Calculated properties

DFT-PBEsol run on Al2NiRu (1 1 0) (P4/mmm, #123), 4.2 Å thick finished: surface energy per unit area = 2.31 J/m^2
DFT-PBEsol run on L12 Ni3Pd (Pm-3m) finished: mixing energy relative to Ni and Pd in the Fm-3m structure = 35.35 meV per atom, Poisson's ratio νH in the Hill approximation = 0.305, longitudinal sound velocity vl (polycrystalline) = 5.864 km s⁻¹, transverse acoustic velocity vT in polycrystalline form = 3.105 km s⁻¹, Debye characteristic temperature from elastic data = 457.2 K